{"formula": "(0 1 0)-oriented CoSiZr surface", "sg": "#62", "case": "d_slab = 7.6 Å", "xc": "r2SCAN", "DOS near EF (about ±0.2 eV) [states/eV per atom]": 0.784}
{"formula": "CdHgMgS₃", "sg": "#44", "xc": "PBEsol", "ΔEf [eV per atom]": -0.8}
{"formula": "AgAu₃CuIn₄Pd₃", "sg": "#156", "xc": "r2SCAN", "atomic volume [Å^3/atom]": 17}
{"formula": "(0 1 0)-oriented Fe₂Nb₂O₇ surface", "sg": "#12", "case": "d_slab = 8.1 Å", "xc": "r2SCAN+rVV10", "largest local spin magnetic moment μ_spin [Bohr magnetons]": 3.473}
{"formula": "InGa4P4As", "sg": "R3m", "case": "neutral As-on-Ga antisite (site 4 of 4), 30-atom cell", "xc": "AM05", "computed maximum bandgap in the neighbourhood of the Fermi energy [eV]": 0.255, "computed E_LUMO − E_HOMO [eV]": 0.255}
{"formula": "MoO₁₀TiV₂", "sg": "#75", "xc": "PBEsol+DMFT", "largest long-lived d-shell local moment in the paramagnetic state [Bohr magnetons]": 0.016, "max. d-shell μ_inst [Bohr magnetons]": 1.194}
{"formula": "ZrMoCN", "sg": "P3", "case": "Nb substituting for Zr (3-fold site), 1 in 9", "xc": "HSE06", "remark": "doubtful: it includes the strain energy of another functional's geometry", "substitution energy [eV]": 0.1}
{"formula": "S₂Zr", "sg": "#166", "case": "nanosheet, 1 monolayer", "xc": "HSE06+D3", "E_vac − E_CBM [eV]": 5.1}
{"formula": "AsIn₂P", "sg": "#29", "case": "neutral phosphorus vacancy, 32-atom host supercell", "xc": "r2SCAN", "average outward breathing displacement of the defect's nearest neighbours [Å]": -0.052, "maximum change in position of a host atom [Å]": 0.718}
{"formula": "CsBiNb2O7", "sg": "Pmc21", "case": "neutral Nb vacancy, 44-atom cell, from the pure elements", "xc": "MACE-MPA-0 (machine-learned potential)", "ΔEf [eV]": 10.4}
{"formula": "C₃GaZr₄", "sg": "#194", "case": "neutral gallium antisite on the zirconium site (6-fold site), relative to the pure elements, supercell of 48 atoms", "xc": "MS-B86bl", "remark": "doubtful: it includes the strain energy of another functional's geometry", "ΔEf [eV]": 5.4}
{"formula": "Cd₄HgSeTe₄", "sg": "#8", "case": "substitutional gallium on the cadmium site (site 4 of 4), site fraction 1/12", "xc": "r2SCAN", "unit-cell parameter a [Å]": 7.945, "b lattice parameter [Å]": 4.587, "cell length c [Å]": 18.80, "mean distance between the dopant and its 4 nearest neighbours [Å]": 2.740, "change in average atomic volume [%]": -0.126}